4H-SiC [P63mc], Mo on Si's site, 4H polytype, quasi-cubic (k) Si site, charge +2, no free-carrier scattering, averaged over directions; PBEsol (partly with r²SCAN force constants) + T-matrix and Boltzmann transport (remark: the same calculation in r2SCAN missed its lab check on dopants that give free carriers; the defect's scattering is probably a little low; rough, as it's largely extrapolated to long waves; from a small supercell, whose images affect the defect strongly); phononic thermal conductivity at 300 K with 1 × 10²¹ defects per cubic centimetre: 56.6 W/(m·K)